DFT results

Tl₂GeSe₃ [P1̄, No. 2] by r2SCAN meta-GGA => formation energy per atom -0.45 eV/atom
NaBi2FeO6 [P21] by r²SCAN+U => formation energy per atom -1.42 eV/atom
YCoNi intermetallic [Imma, No. 74] by r2SCAN meta-GGA => formation energy per atom -0.20 eV/atom
thulium gold germanide (TmAuGe) [P6₃mc, No. 186] by r2SCAN meta-GGA => formation energy per atom -0.90 eV/atom
ordered Hg₀.₂₅Cd₀.₇₅S [Pmn2₁, No. 31] by HSE06 hybrid DFT => formation energy per atom -0.64 eV/atom
SnS2O6F2 [P21/c] by r²SCAN+rVV10 => formation energy per atom -1.61 eV/atom
C15 CaPd₂ [Fd3̄m, No. 227] by r2SCAN meta-GGA => formation energy per atom -0.72 eV/atom
Ba3Ag3Zn [Cmcm] by r2SCAN meta-GGA => formation energy per atom -0.22 eV/atom
DyRu2B [Pnma] by r2SCAN meta-GGA => formation energy per atom -0.51 eV/atom
Tb6ErTe8 [Fm-3m] by r2SCAN meta-GGA => formation energy per atom -1.63 eV/atom
MgNb4VO12 [P1] by r²SCAN+U => formation energy per atom -2.92 eV/atom
gallium vanadium oxide (GaVO₄) [I4̄, No. 82] by HSE06 hybrid DFT => formation energy per atom -2.23 eV/atom
Ni5SiB [P4/mmm] by r2SCAN meta-GGA => formation energy per atom -0.34 eV/atom
Hg2SiSe4 [I-42m] by r²SCAN+rVV10 => formation energy per atom -0.35 eV/atom
K₂N₂Cl [C2/m, No. 12] by vdW-DF3-opt2 => formation energy per atom -1.00 eV/atom
CuBSeS [Cc, No. 9] by rev-vdW-DF2 => formation energy per atom -0.26 eV/atom
anorpiment (As₂S₃) by r²SCAN+rVV10 => formation energy per atom -0.17 eV/atom; vs measured: As2S3 (α, orpiment, P21/c): formation enthalpy -85.8 kJ/mol (298.15 K)
Ba5In4Te4S7 [Imm2] by HSE06 hybrid DFT => formation energy per atom -1.49 eV/atom
Pt2In3 [P-3m1] by r²SCAN+rVV10 => formation energy per atom -0.59 eV/atom
YPd₂In₄ intermetallic [P4/mmm, No. 123] by r2SCAN meta-GGA => formation energy per atom -0.59 eV/atom
Fe5IrSi2 [R3m] by r2SCAN meta-GGA => formation energy per atom -0.30 eV/atom
HgSnTeO6 [P-31c] by r2SCAN meta-GGA => formation energy per atom -1.18 eV/atom
zirconium telluride (ZrTe₄) [P2₁/m, No. 11] by r2SCAN meta-GGA => formation energy per atom -0.67 eV/atom
Ho₃Cu₄Sn₄ intermetallic [C2/m, No. 12] by r2SCAN meta-GGA => formation energy per atom -0.55 eV/atom
BaGe₆N₈ [Imm2, No. 44], no spin by r2SCAN meta-GGA => formation energy per atom -0.36 eV/atom
CaZnTeSe [R3m, No. 160] by r²SCAN+rVV10 => formation energy per atom -1.20 eV/atom
copper manganese chloride (CuMnCl₃) [C2/m, No. 12] by r²SCAN+U+rVV10 => formation energy per atom -1.20 eV/atom
erbium nickel germanide (Er₂NiGe) [Amm2, No. 38] by r2SCAN meta-GGA => formation energy per atom -0.74 eV/atom
niobium chromium silicide (NbCrSi) [P6̄2m, No. 189] by GGA-PBEsol => formation energy per atom -0.55 eV/atom
titanium tin oxide (TiSn₄O₁₀) [P1̄, No. 2] by r2SCAN meta-GGA => formation energy per atom -2.14 eV/atom
ordered Na₀.₅Li₀.₅AsS₂ [P1, No. 1] by r²SCAN+rVV10 => formation energy per atom -0.71 eV/atom
NaCaYMoO₆ [P2₁, No. 4] by r2SCAN meta-GGA => formation energy per atom -2.87 eV/atom